DFT results

* an intermediate of the gas-phase ligand exchange Ir(CH2CHCHCH2)Cp + AlCl3 → Ir(CH2CHCHCH2)Cl + AlCpCl2, singlet, with both the old and the new bonds: ωB97X-D3(BJ) interatomic distance R(Ir-C) for the bond cleaved during the reaction 2.30 angstrom, Mayer bond order (MBO) of the Ir–C bond cleaved during the reaction 0.85, interatomic distance R(Al-Cl) for the bond cleaved during the reaction 2.21 angstrom, Mayer bond order (MBO) of the Al–Cl bond cleaved during the reaction 0.84, Ir-Cl bond distance (bond that forms during the reaction) 2.42 angstrom, Ir-Cl Mayer bond order (bond formed by the reaction) 0.39